With r²SCAN, we obtain for aluminum solute at the Σ5 (210)[001] coincidence-site-lattice symmetric tilt boundary in bcc molybdenum (X_Mo substitutional at the GB, distance to GB plane 3.7 Å, one X atom per 0.89 nm²) (remark: this method missed its lab check) a solute binding energy relative to a substitutional site in bulk Mo, negative if bound of -0.15 eV.